Simulation summary

[GGA-PBE] corundum-type In2O3 (R-3c), Si substituting for In, 1 in 12: unit-cell edge length a = 5.519 Å, lattice constant c = 14.67 Å, mean dopant–neighbour distance over the 6 closest atoms = 1.884 Å, volume change per atom = -2.616 %
[r²SCAN] Mg2SnSiO6 (R3), B substituting for Si, 1 in 4: calculated largest gap near E_F = 3.768 eV, calculated gap between the highest occupied and lowest unoccupied levels = 0.000 eV
[GGA-PBEsol] indium(III) arsenide (InAs) (P3m1, #156), neutral H_i defect, under +2% of biaxial strain in the (0001) plane, 36-atom cell, In-rich (remark: doubtful): E_f = 0.92 eV
[GGA-PBE] ordered Zr0.5Ti0.5N (P4/mmm, #123), neutral V_Ti defect, 32-atom cell: mean outward relaxation of the nearest neighbours around the defect = 0.125 Å, maximum host-atom displacement = 0.128 Å
[rSCAN] FePtNi4 (P3m1, #156) (remark: doubtful: it includes the strain energy of another functional's geometry): E_form = 0.05 eV/atom
[WC] TaWTe4 (P-6m2, #187), neutral V_W defect, 24-atom cell, from the pure elements (remark: doubtful: it includes the strain energy of another functional's geometry): E_f = 2.48 eV
[GGA-PBEsol] SrYCoO4 (I4mm, #107): unit-cell edge length a = 3.698 Å, lattice constant c = 11.87 Å, volumetric mass density = 6.129 g/cm^3, average distance from each atom to its closest neighbor = 2.020 Å, minimum distance between any two atoms = 1.867 Å
[DFT-LDA] ScAl5N6 (R3, #146), neutral V_N defect (site 1 of 4), 24-atom cell (remark: doubtful): total magnetization of the cell = 0.418 μ_B, largest on-site spin moment = 0.021 μ_B